DFT results

crystal  space group  system  method  cleavage energy [J/m²]
Tl2SrO2  R-3m  nanosheet, number of layers: 1  rVV10  0.44
RhSbSe4  C2/m  sheet, 2 layers  PET-MAD-S 1.6+D3(BJ) (machine-learned potential)  0.41
Ge6SnSe8  R-3  nanosheet, number of layers: 1  rVV10  0.38
NbSn2S6  P-31m  sheet, 1 layer  r2SCAN+D3(BJ)  0.31
Sn4SSe7  Cm  nanosheet, thickness of 2 layers  PET-OMat-S+D3(BJ) (machine-learned potential)  0.37
Bi2Te3 (dibismuth tritelluride)  Pnma  nanosheet, thickness of 2 layers  rVV10  0.47
Bi2OS2  C2/m  nanosheet, thickness of 2 layers  rVV10  0.54
diindium pentatelluride(II)  -  nanosheet, thickness of 3 layers  PET-MAD-S 1.6+D3(BJ) (machine-learned potential)  0.34
TaZr4S10  C2/m  nanosheet, thickness of 2 layers  r2SCAN+D3(BJ)  0.39
Sb2CrS6  C2/m  sheet, 2 layers  rVV10  0.39
Bi2SSe2  R3m  nanosheet, number of layers: 1  HSE06+D3  0.23
ZrP2O6F2  P-3m1  sheet, 1 layer  rVV10  0.28
BiMgSrI  R-3m  nanosheet, thickness of 2 layers  SevenNet-0+D3(BJ) (machine-learned potential)  0.18
CrPO5  P4/n  nanosheet, thickness of 2 layers  r2SCAN+rVV10  0.45
NbBSe  R-3m  nanosheet, thickness of 2 layers  rev-vdW-DF2  0.35
ZnTe (zinc telluride)  R-3m  nanosheet, thickness of 3 layers  rVV10  0.38
SiTe (silicon monotelluride)  P-3m1  nanosheet, thickness of 2 layers  r2SCAN+rVV10  0.30
Ge4Se3Te  P21/m  sheet, 1 layer  r2SCAN+rVV10  0.46
BiSb3Se4Te2  Cm  sheet, 2 layers  rVV10  0.43
Bi2BaF12  P-1  nanosheet, thickness of 2 layers  r2SCAN+D3(BJ)  0.28
W2S3Te  P2/m  nanosheet, thickness of 3 layers  HSE06+D3  0.39
Pb2CdO2Cl2  C2/m  sheet, 2 layers  r2SCAN+rVV10  0.37
Ge2STe  Pmc21  sheet, 1 layer  r2SCAN+rVV10  0.45
Mg2VBr6  C2/m  sheet, 2 layers  PET-OMat-S+D3(BJ) (machine-learned potential)  0.23